{"formula": "weberite-type Ag2Te2O7", "case": "r2SCAN structure, axes a < c < b", "xc": "r2SCAN with spin–orbit coupling", "remark": "its Fermi surface is small, so slight doping could change this greatly; it has a gap, or nearly one, in some functional, so may be no metal", "Fermi velocity averaged over the Fermi surface [×10⁵ m/s]": 1.77}
{"formula": "gaseous CH3CH2I", "case": "10 Pa in 100 Pa of N2", "xc": "unimolecular rate theory on r2SCAN-D4//PBE0-D3(BJ)", "remark": "the same calculation in ωB97M-V missed its lab check on main-group rates", "log10 of an upper bound on the total one-step unimolecular decomposition rate in s⁻¹ at 100 °C": -13.9, "log10 of an upper bound on the total one-step unimolecular decomposition rate in s⁻¹ at 200 °C": -8.0, "log10 of an upper bound on the total one-step unimolecular decomposition rate in s⁻¹ at 300 °C": -4.2, "log10 of an upper bound on the total one-step unimolecular decomposition rate in s⁻¹ at 400 °C": -1.5, "temperature giving an upper bound of 0.01 s⁻¹ on the total first-order rate constant for one-step unimolecular decomposition [°C]": 380}
{"formula": "amorphous ZrO2 sandwiched between TiN(001) electrodes with 5.2 additional O atoms/nm²", "case": "O atom (bonded to 3 Zr at 2.02 to 2.16 Å; 3.9 Å into the amorphous ZrO2 from the electrode's outer plane) in a stack", "xc": "PBEsol ΔSCF on r2SCAN geometries", "remark": "atoms' shifts narrowly missed their lab check; one small model of the interface; the oxide's binding energies are probably too high", "O 1s XPS peak position in binding energy (EF = 0, calibrated to one measured peak) [eV]": 530.06}
{"formula": "monocation [GeCl(H2O)2]⁺ in water solution", "case": "trigonal pyramidal, singlet", "xc": "B3LYP-D4/C-PCM with no outer waters", "bond distance d(O–H) for the H with the most positive atomic charge [Å]": 0.976, "ZPVE [kJ mol⁻¹]": 131.5, "coordination number of the Ge center": 3}
{"formula": "low-density a-InGaZnO4 (ρ = 5.24 g/cm³)", "case": "O atom (bonded to 2 In and 1 Ga; 3.81 Å from the defect) at an O vacancy holding one H (charge +1; as H on metal; the missing O was bonded to 1 In, 1 Ga and 1 Zn; nearest metals In at 2.1 Å, Zn at 2.4 Å, Ga at 3.3 Å, In at 3.5 Å and Zn at 3.7 Å)", "xc": "HSE06 on r2SCAN geometries", "remark": "such values missed their lab check; a learned potential made the glass; includes a lasting rearrangement of the glass", "¹⁷O QCC (C_Q) [MHz]": 4.66}
{"formula": "gas-phase dissociative electron attachment e⁻ + Me-amd → CH3NC(CH3)NCH2⁻ + H", "case": "parent molecule: the neutral radical of the N,N'-dimethylacetamidinato ligand", "xc": "PBE0-D3(BJ)//ωB97X-D3(BJ)", "remark": "not checked against measurements", "thermochemical threshold Eth(0 K) [eV]": 1.58}
{"formula": "reaction SnH3(NiPr2)(g) → SnH2(NiPr2)(g) + H(g)", "xc": "r2SCAN-D4//ωB97X-D3(BJ)", "remark": "not checked against measurements", "bond dissociation energy at 0 K [eV]": 2.79}
{"formula": "bare C54 TiSi2(001) surface", "case": "reaction MoCl5 → MoCl3* + Cl* + Cl* (in which further bonds part too), 1.57 nm² cell", "xc": "RPBE//r2SCAN+rVV10", "remark": "r2SCAN+rVV10 missed its lab check on barriers; other bonds change too; the slab has a lower form", "barrier height measured from the adsorbed state [eV]": 0.14, "transition-state energy relative to the separated reactants [eV]": -5.03}